Computed values

When SnGeSi2O8 (C2) is calculated with MACE-MPA-0 (machine-learned potential), the bulk elastic modulus is 18 GPa. When Al3GaN4 (P-43m) is calculated with r2SCAN meta-GGA, the bulk elastic modulus is 206 GPa. When Ga2AlP2As (P3m1) is calculated with DFT-LDA, the bulk elastic modulus is 84 GPa. We ran DFT (PBEsol) on cesium-I and found that its bulk elastic modulus is 2 GPa. In experiments on it, the bulk modulus is 2 GPa (298 K, isothermal).